Simulation summary

formula & symmetry & theory & result \\
\hline
intermetallic MgPd$_2$In & #123 & r2SCAN & EFG V$_{zz}$ (Mg) -0.27 ×10²¹ V/m²; electric field gradient asymmetry η at the magnesium nucleus 0.00; magnitude of the Mg quadrupole coupling constant 1.31 MHz; Mg NQR frequency ν$_{NQR}$ (highest line) 0.392 MHz; EFG V$_{zz}$ (Pd) -1.68 ×10²¹ V/m²; electric field gradient asymmetry η at the palladium nucleus 0.23 \\
intermetallic Mg$_2$AgGa$_3$ & #25 & r2SCAN & EFG V$_{zz}$ (Ag) 7.56 ×10²¹ V/m²; electric field gradient asymmetry η at the silver nucleus 0.11 \\
Sr2Pd6GaAs & R-3m & r2SCAN & EFG V$_{zz}$ (Sr) -2.59 ×10²¹ V/m²; electric field gradient asymmetry η at the strontium nucleus 0.00; magnitude of the Sr quadrupole coupling constant 19.1 MHz; Sr NQR frequency ν$_{NQR}$ (highest line) 3.19 MHz; EFG V$_{zz}$ (Ga) -16.3 ×10²¹ V/m²; electric field gradient asymmetry η at the gallium nucleus 0.00 \\
CsRbNpCl$_6$ (cesium rubidium neptunium chloride) & #163 & r2SCAN+U & E above hull 41 meV/atom; mass per unit volume 3.28 g/cm3 \\
FrAuBr4 & P21/c & r2SCAN+rVV10 & occupation n_5d per Au atom 9.2; occupied Au 5d band center relative to the valence band maximum -3.70 eV; occupation n_4p per Br atom 5.4; occupied Br 4p band center relative to the valence band maximum -1.33 eV \\
CoGeS & #14 & r2SCAN & average partial charge on cobalt by Bader partitioning 0.19 e; average partial charge on germanium by Bader partitioning 0.47 e; average partial charge on sulfur by Bader partitioning -0.66 e \\
Ag$_2$CdSnSeS$_3$ & #8 & HSE06 & calculated smallest valence-to-conduction band separation at the same k-point 1.13 eV; calculated band-gap energy (incl. SOC) 1.12 eV; calculated E$_g$^dir (with SOC) 1.12 eV \\
Rb$_2$NpNb$_3$O$_{12}$ (rubidium neptunium niobium oxide) & #166 & r2SCAN shifted to the HSE06 gap & ordinary index n$_o$ at 589 nm (E ⊥ c) 2.22; refractive index along the c axis at 589 nm 2.17 \\
intermetallic Co$_3$Ni$_4$Ir$_2$ & #12 & r2SCAN & formation energy 0.0 eV/atom \\
intermetallic Y$_5$RuSn$_2$ & #62 & r2SCAN & average partial charge on yttrium by Bader partitioning 1.44 e; average partial charge on ruthenium by Bader partitioning -2.78 e; average partial charge on tin by Bader partitioning -2.21 e \\
intermetallic La$_3$Pt$_2$ & #166 & r2SCAN+rVV10 & ρλ along the worst axis 25.1 ×10⁻¹⁶ Ω m²; transport spin polarization 4 % \\
intermetallic LaPdCuGa$_2$ & #119 & r2SCAN & imaginary part of the interband dielectric function at 0.5 eV 97; imaginary part of the interband dielectric function at 0.75 eV 42; imaginary part of the interband dielectric function at 1 eV 31; imaginary part of the interband dielectric function at 1.25 eV 18; imaginary part of the interband dielectric function at 1.5 eV 13; imaginary part of the interband dielectric function at 2 eV 10 \\
intermetallic LaCrAl$_5$ & #123 & r2SCAN & Fermi-level density of states 0.41 per eV per atom \\
Tl$_2$PbP$_2$O$_7$ & #155 & r2SCAN & m* of holes parallel to the (001) plane 0.63 m0; hole eff. mass (c direction) 0.86 m0 \\
C$_6$H$_9$ClN$_4$O$_5$ & #2 & r2SCAN+rVV10 & occupation n_2p per C atom 2.8; occupied C 2p band center relative to the valence band maximum -5.46 eV; occupation n_1s per H atom 0.5; occupied H 1s band center relative to the valence band maximum -7.96 eV; occupation n_2p per O atom 4.7; occupied O 2p band center relative to the valence band maximum -4.47 eV \\
intermetallic Ta$_5$NiRu$_6$ & #71 & r2SCAN & elastic modulus c$_{11}$ 390 GPa; elastic modulus c$_{12}$ 233 GPa; elastic modulus c$_{13}$ 189 GPa; elastic modulus c$_{22}$ 267 GPa; elastic modulus c$_{23}$ 241 GPa; elastic modulus c$_{33}$ 384 GPa \\